{"compound": "BaCu2SiSeS3", "space_group": "P1", "method": "r2SCAN", "field gradient Vzz (Ba) [×10²¹ V/m²]": 6.74, "field gradient's asymmetry (Ba)": 0.92, "quadrupole coupling size (Ba) [MHz]": 38.5, "highest NQR line (Ba) [MHz]": 21.8, "field gradient Vzz (Si) [×10²¹ V/m²]": -0.73, "field gradient's asymmetry (Si)": 0.15}